## [Ca(C2H4NO2)(H2O)5]⁺ dissolved in water, pentagonal bipyramidal, singlet, ligand bound by 2 carboxyl O; ligand, in any protonation state: glycinate
B3LYP-D4/C-PCM with no outer waters results
shortest bond length from Ca to the ligand's carboxyl O: 2.445 Å
longest bond length from Ca to the ligand's carboxyl O: 2.452 Å
shortest bond length from Ca to water: 2.391 Å
longest bond length from Ca to water: 2.441 Å